DFT results

formula	system	functional	remark	thermochemical threshold Eth(0 K) [eV]
reaction ClCN(g) + e⁻ → CCl⁻(g) + N(g)	parent molecule: cyanogen chloride	B2GP-PLYP-D3(BJ)//ωB97X-D3(BJ)	not checked against measurements	6.73
the gas-phase dissociative electron attachment e⁻ + ZrCp(NH2) → Zr(NH2)⁻ + Cp	-	r²SCAN-D4//ωB97X-D3(BJ)	not checked against measurements	3.98
gas-phase dissociative ionization e⁻ + AlMe(OEt) → Al(OEt) + CH3⁺ + 2 e⁻	-	PBE0-D3(BJ)//ωB97X-D3(BJ)	not checked against measurements	11.46
reaction MoOCl4(g) + e⁻ → MoCl4⁻(g) + O(g)	-	B2GP-PLYP-D3(BJ)//ωB97X-D3(BJ)	not checked against measurements	2.40
gas-phase reaction e + SiH(OH) → OH⁺ + SiH + 2e	-	CCSD(T)//ωB97X-D3(BJ)	not checked against measurements	18.05
the gas-phase dissociative electron attachment e⁻ + PF2Cl → PFCl + F⁻	-	B2GP-PLYP-D3(BJ)//ωB97X-D3(BJ)	not checked against measurements	1.86
gas-phase ion-pair formation e⁻ + MgMeCl → MgMe⁺ + Cl⁻ + e⁻	-	PBE0-D3(BJ)//ωB97X-D3(BJ)	not checked against measurements	7.94
gas-phase dissociative electron attachment e⁻ + Ir(C5Me5)(CO)2 → Ir(C5Me5)(CO)⁻ + CO	-	ωB97M-V//ωB97X-D3(BJ)	not checked against measurements	1.48
process SnO(OH)2(g) + e⁻ → Sn(OH)2(g) + O⁺(g) + 2e⁻	-	ωB97M-V//ωB97X-D3(BJ)	not checked against measurements	16.08
gas-phase DEA reaction SiHFClI + e⁻ → SiFClI + H⁻	-	CCSD(T)//ωB97X-D3(BJ)	not checked against measurements	3.17
the gas-phase dissociative ionization e⁻ + CuF(OH) → CuF⁺ + OH + 2 e⁻	-	B2GP-PLYP-D3(BJ)//ωB97X-D3(BJ)	not checked against measurements	13.16
the gas-phase dissociative ionization e⁻ + Fe(CO)2(NO) → Fe(CO)2 + NO⁺ + 2 e⁻	-	PBE0-D3(BJ)//ωB97X-D3(BJ)	not checked against measurements; the double hybrid and the other functionals disagree	11.79